Computed values

Crystal & System & Method & Remark & Result \\
\hline
a-InZnO (In:Zn = 1:1) & O atom (bonded to 3 In and 1 Zn; to 2 In and 1 Zn without the defect; 3.60 Å from the defect) at an O vacancy with one H 2.3 Å away (charge -1; as H on metal; the missing O was bonded to 1 In and 3 Zn; the metals nearest to the vacant site are In at 1.9 Å, Zn at 2.0 Å, Zn at 2.2 Å, Zn at 2.2 Å and In at 3.0 Å) & LAK on r2SCAN geometries & such values missed their lab check; a learned potential made the glass; it may ionize in a larger cell; metals trap two of the electrons, and in HSE06 such forms are almost never as stable as charge +1 & C_Q(¹⁷O) 2.38 MHz \\
Si$_3$H$_8$* + Cl* → SiH$_3$SiH$_2$SiH$_2$* + HCl* on Si-terminated Mo$_3$Si(110) with a Cl precoverage of 8.9 per nm² & slab area 1.35 × 10⁻¹⁴ cm² per cell & rev-vdW-DF2 & this method missed its lab check on clean surfaces' barriers; the barrier may be too high, as the path starts above the reactants' lowest state; the layer rearranges into a higher form than its reference, and a lower one may exist; it binds differently on the clean surface & E$_{TS}$(covered) − E$_{TS}$(clean), both relative to the gas phase 5.12 eV \\
the reaction HCOOH* → COOH* + H* on Mo(110) precovered with 1.8 CH2CHCHCH2 per nm² & 1.12 nm² cell & harmonic transition-state theory on RPBE//rev-vdW-DF2 & the layer has a lower arrangement that the search missed; the barrier may be too high, as the path starts above the reactants' lowest state; any barrier to entering the layer is left out & decadic logarithm of the reactive sticking coefficient at 300 °C in the absence of blocking by the layer -0.6 \\
a-InGaZnO (In:Ga:Zn = 1:2:1) & Zn atom (neighbours O at 2.04, 2.04, 2.04 and 2.39 Å; H at 1.64 Å; nearest metal Ga at 2.92 Å; 1.64 Å from the defect) at an O vacancy holding one H (charge -1; as H on metal; the missing O was bonded to 1 In, 1 Ga and 1 Zn; nearest metals Ga at 1.6 Å, Zn at 1.7 Å, In at 2.5 Å, Zn at 3.2 Å and Ga at 3.2 Å) & r2SCAN ΔSCF & not checked against measurements; a learned potential made the glass; metals trap two of the electrons, and in HSE06 such forms are almost never as stable as charge +1; without the cell's charged background, about 0.2 eV higher per unit of positive charge & Zn 2p core-level binding energy shift relative to the Zn average in the defect-free film 0.14 eV \\